Simulation summary

Calculations on the product complex for the gas-phase ligand-exchange reaction TiI₄ + Zn(C₂H₅)₂ → Ti(C₂H₅)I₃ + Zn(C₂H₅)I (total electron spin 0) with ωB97X-D3(BJ) yield a Zn-I distance (bond that the reaction forms) of 2.65 Å and a Zn-I Mayer bond order (bond that the reaction forms) of 0.53.